Calculated properties

formula, system, theory, remark, ⁶⁷Zn C_Q [MHz]
amorphous InGaZnO₄ with a low mass density of 4.75 g cm⁻³, "Zn atom (bonded to 4 O; 3.29 Å from the defect) at an O vacancy holding one H (charge +1; as H on metal; the missing O was bonded to 2 In and 1 Ga; nearest metals Ga at 1.8 Å, In at 2.3 Å, In at 2.4 Å, Ga at 3.3 Å and Zn at 3.4 Å)", LAK on r2SCAN geometries, such values missed their lab check; a learned potential made the glass, 34.2